First-principles data

SnAuCu (P42/mmc); HSE06 hybrid DFT; N(E) within ~0.4 eV of EF: 0.320 states/eV per atom; maximum zone-centre phonon frequency ω_max of the modelled cell: 198.3 cm-1
SnBa3Te4 (Pm-3m); M08-HX; computed Eg: 3.92 eV
InAl2Ga3N6 (P1); r2SCAN meta-GGA; effective mass of electrons: 0.22 m₀
Au3HgY2Mg2 (I4mm); DFT (PBEsol); lowest zone-center optical phonon frequency (negative if imaginary): 44.99 cm-1
GaSeH (P1); HSE06+D3(BJ); computed Eg: 2.81 eV
Cd4MgTe5 (I-4m2); PET-OMAD-S (machine-learned potential); lowest zone-center optical phonon frequency (negative if imaginary): 27.78 cm-1
TaFeF6 (Fm-3m), +2% uniaxial strain along [001]; DFT (PBEsol); computed Eg: 0.00 eV
Si2GeSn (R3m), at 8 GPa; r2SCAN meta-GGA; unit-cell parameter a: 3.946 Å; unit cell dimension c: 19.59 Å; density: 4.667 g/cm3; mean nearest-neighbour distance: 2.379 Å; minimum distance from Ge to its nearest neighbors: 2.324 Å; longest Ge bond length in the first coordination shell: 2.497 Å
BeCaBaSb2 (Cmc21), at 1.5 GPa; PET-MAD-S 1.6+D3(BJ) (machine-learned potential); volume: 28.4 Å³/atom
AuAgRbKCs2P2 (P1); SevenNet-l3i5 (machine-learned potential); formation enthalpy: -0.40 eV per atom
HfCa6O8 (Fm-3m); revPBE0+SOC; maximum zone-centre phonon frequency ω_max of the modelled cell: 618.9 cm-1
ZrNiSi2 (P4mm); HSE06 hybrid DFT; computed Eg: 0.00 eV
Al4CuAg3 (P4/mmm); r2SCAN+rVV10; volume: 15.5 Å³/atom
AlRu2Sc2 (Immm), +1.6% biaxial strain in the (001) plane; r2SCAN meta-GGA (remark: without LO-TO splitting); highest Γ-point phonon frequency: 343 cm-1
Al2Mg2Sr (I4/mmm); optB86b-vdW; N(E) within ~0.2 eV of EF: 0.487 states/eV per atom
LaBa2SbO6 (C2/m), on the lattice of Ba2LaBiO6; SG4; computed Eg: 3.59 eV
SnBa2Ge (Amm2), +2.25% biaxial strain in the (001) plane, other dimensions held; DFT (PBEsol); lowest zone-center optical phonon frequency (negative if imaginary): 61.58 cm-1
PtTiS2Se2 (P-3m1), at 3 GPa; rVV10; lowest zone-center optical phonon frequency (negative if imaginary): 44.42 cm-1
hexagonal GaS, +1.2% shear strain between [1-100] and [0001]; DFT-LDA; lowest zone-center optical phonon frequency (negative if imaginary): 22.80 cm-1
Tl2Zn5S8 (I-4m2); DFT (PBEsol); directionally averaged hole effective mass (harmonic mean): 0.387 m₀; G_Hill: 25.43 GPa; Young's modulus E in the Hill approximation: 66.15 GPa; C11: 97.76 GPa; C12: 23.29 GPa
VGe2I6 (C2/m); rVV10 (remark: without LO-TO splitting); highest Γ-point phonon frequency: 189 cm-1
MoRuIrO6 (P3m1), +1% biaxial strain in the (0001) plane; HSE12s; computed Eg: 0.00 eV
PtLuGe3 (I4mm); PET-OMat-S (machine-learned potential) (remark: without LO-TO splitting); highest Γ-point phonon frequency: 266 cm-1
SbFeO3 (Pm); TM (remark: not the ground state); formation enthalpy: -1.28 eV per atom
KCs2OI (P4/mmm); SevenNet-l3i5 (machine-learned potential); lowest zone-center optical phonon frequency (negative if imaginary): 22.23 cm-1
ScSrBa2 (F-43m); LAK; volume: 49.5 Å³/atom
PdPtSi2 (Pmc21); r2SCAN meta-GGA; computed Eg: 0.00 eV
InAlP2 (Pmn21); LAK; volume: 23.5 Å³/atom
Al4ZrHf7 (Cm); r2SCAN meta-GGA; volume: 20.3 Å³/atom
Co2Rh3 (I4/mmm); optB88-vdW; N(E) within ~0.4 eV of EF: 1.555 states/eV per atom; spin polarization around the Fermi energy: -2.90 %; largest on-site spin moment: 1.281 μ_B
Y6C3Se2S (C2/m), at 3 GPa; HSE06 hybrid DFT; lowest zone-center optical phonon frequency (negative if imaginary): 129.1 cm-1
Y3MgN (Pm-3m); HSE06 hybrid DFT; N(E) within ~0.2 eV of EF: 0.908 states/eV per atom; G_Hill: 48.52 GPa; Young's modulus E in the Hill approximation: 120.2 GPa; C11: 120.9 GPa; C12: 54.24 GPa; C44: 62.40 GPa